First-principles data

Q: What does r²SCAN+rVV10 give for Cl adsorbed on clean Si(100)-p(2×2) with tilted dimers, 8.5 atoms/nm² (cell area 1.18 nm²) (remark: a rebuilt layer, which a real surface needn't reach; from a provisional projection)?
A: The mean Cl-Si ICOHP for added chlorine bonded to 1 Si is -7.22 eV and the avg. Cl-Si bond order from ICOBI, added Cl on 1 Si is 0.90.

Q: What does r²SCAN+rVV10 give for a reconstruction of the clean β-phase Si3N4 (0001) face, with 2.7 N removed per nm² and 3 Cl put in place of each (cell area 1.50 nm²) (remark: a rebuilt layer, which a real surface needn't reach; from a provisional projection)?
A: The mean Cl-Si ICOHP for added chlorine bonded to 1 Si is -7.94 eV and the avg. Cl-Si bond order from ICOBI, added Cl on 1 Si is 0.90.

Task: estimate the r²SCAN+rVV10 result for a rearranged form of α-cristobalite SiO2(101) with NH2, after replacing 1.2 NH2 per nm² by Cl (cell area 1.63 nm²) (remark: from a provisional projection; the surface is metastable, as it has a lower form).
Answer: mean Cl-Si ICOHP for added chlorine bonded to 1 Si -7.83 eV and avg. Cl-Si bond order from ICOBI, added Cl on 1 Si 0.86